[PBE0-D3(BJ)//ωB97X-D3(BJ)] gas-phase dissociative electron attachment e⁻ + CoCp(PMe3) → CoCp⁻ + PMe3 (remark: not checked against measurements; a structure keeps a stray imaginary mode): thermochemical threshold Eth(0 K) = 1.22 eV
[ωB97M-V//ωB97X-D3(BJ)] process NbCl5(C2H4)(g) + e⁻ → NbCl4(C2H4)(g) + Cl⁺(g) + 2e⁻ (remark: not checked against measurements): thermochemical threshold Eth(0 K) = 15.66 eV
[CCSD(T)//ωB97X-D3(BJ)] gas-phase dissociative electron attachment e⁻ + S(NEtMe)2 → S(NEtMe)⁻ + NEtMe (remark: not checked against measurements): thermochemical threshold Eth(0 K) = 0.79 eV
[PBE0-D3(BJ)//ωB97X-D3(BJ)] the gas-phase dissociative electron attachment e⁻ + Pt(MeCp)HMe2 → PtHMe2 + MeCp⁻ (remark: not checked against measurements): thermochemical threshold Eth(0 K) = 1.73 eV
[PBE0-D3(BJ)//ωB97X-D3(BJ)] gas-phase dissociative electron attachment e⁻ + P(NEt2)2(OH) → P(NEt2)2 + OH⁻ (remark: not checked against measurements): thermochemical threshold Eth(0 K) = 2.39 eV
[PBE0-D3(BJ)//ωB97X-D3(BJ)] gas-phase dissociative ionization e⁻ + Cu(nacnac)(C2H4) → Cu(C2H4) + nacnac⁺ (rearranged) + 2 e⁻, nacnac: N,N'-dimethyl-2,4-pentanediiminato (remark: not checked against measurements): thermochemical threshold Eth(0 K) = 8.91 eV
[ωB97M-V//ωB97X-D3(BJ)] gas-phase dissociative electron attachment e⁻ + Ti(MeCp)H3 → Ti(MeCp)H2⁻ + H (remark: not checked against measurements; unsure, as CCSD(T) disagrees): thermochemical threshold Eth(0 K) = 1.36 eV
[CCSD(T)//ωB97X-D3(BJ)] dissociative electron attachment to gas-phase HfF4(CO) producing HfF4⁻ and CO (remark: not checked against measurements): thermochemical threshold Eth(0 K) = -0.12 eV
[CCSD(T)//ωB97X-D3(BJ)] gas-phase dissociative ionization e⁻ + Hdmae → NMe2⁺ (rearranged) + CH2CH2OH + 2 e⁻, parent molecule: 2-dimethylaminoethanol: thermochemical threshold Eth(0 K) = 9.18 eV
[r2SCAN-D4//ωB97X-D3(BJ)] the gas-phase dissociative ionization e⁻ + P(NMe2) → P + NMe2⁺ (rearranged) + 2 e⁻ (remark: not checked against measurements): thermochemical threshold Eth(0 K) = 8.66 eV
[r2SCAN-D4//ωB97X-D3(BJ)] gas-phase dissociative ionization e⁻ + Cu(NMe2) → Cu + NMe2⁺ (rearranged) + 2 e⁻ (remark: not checked against measurements): thermochemical threshold Eth(0 K) = 7.89 eV
[PBE0-D3(BJ)//ωB97X-D3(BJ)] gas-phase dissociative ionization e⁻ + YCl2(OSiMe3) → YCl2⁺ + OSiMe3 + 2 e⁻ (remark: not checked against measurements): thermochemical threshold Eth(0 K) = 12.21 eV